Computed values

1. gallium nitride (GaN) in P6₃mc, No. 186, I2-type BSF on (0001), n-type, carrier concentration 2×10²⁰ cm⁻³: HSE06 on r²SCAN geometries (remark: not checked against measurements) fault energy per unit area 66.4 mJ/m²
2. SrAg₅ in P6/mmm, No. 191, r2SCAN-optimized geometry: PBEsol + Boltzmann transport with a constant mean free path (remark: the same calculation in r2SCAN missed its lab check) apparent carrier conc. n_Hall at 295 K (from magnitude of avg. R_H) 3.89 ×10²² cm⁻³, Hall mobility per nm of mean free path at 295 K 1.35 cm²/(V s)